1. GeSb2Se4, sheet: LDA (remark: doubtful) CBM depth below vacuum 5.11 eV
2. orthorhombic strontium magnesium fluoride SrMgF4 (Cmc2_1, no. 36), -1% biaxial strain in the (001) plane: PBE elastic strain energy 1.139 meV/atom, mean in-plane normal stress in the tension-positive convention -1.101 GPa
3. monoclinic BrIn4SSe2 (Cm, no. 8): MACE-MPA-0 (machine-learned potential) (remark: without LO-TO splitting) maximum zone-center phonon frequency (no LO-TO splitting) 270 1/cm
4. InGa2AlAs4 (R3m), -2% uniaxial strain along [0001]: PBE atomic volume 24.8 Å³ per atom